Simulation summary

Formula, System, Functional, Remark, Core-level O 1s binding-energy shift (relative to its element's mean in the defect-free film) [eV]
amorphous InGaZnO4, "O atom (neighbours Ga at 1.77 Å (which has 4 O), Ga at 1.85 Å (4 O), Zn at 2.01 Å (4 O); 3.07 Å from the defect) at an O vacancy holding one H (charge +1; as H on metal; the missing O was bonded to 2 Ga and 1 Zn; nearest metals Ga at 1.8 Å, Zn at 1.8 Å, Ga at 2.9 Å, Zn at 3.8 Å and Ga at 3.9 Å)", r2SCAN ΔSCF, "not checked against measurements; a learned potential made the glass; without the cell's charged background, about 0.2 eV higher per unit of positive charge", 0.69